{"formula": "Al2 Cu1 Pt1", "sg": "I4̄m2", "xc": "MS-PBEl", "E_f [eV/atom]": -0.68}